We ran HSE06 on ordered Ba₀.₅Sr₀.₅Bi₂O₆ in #12 (remark: doubtful: it includes the strain energy of another functional's geometry) and found that its energy of mixing from SrBi2O6 and BaBi2O6 in the P-31m structure is 5.988 meV/atom.

When the (100) surface of ScMn2Al5 in I4/mmm (7.8 Å film) is calculated with PBEsol, the work function is 4.3 eV.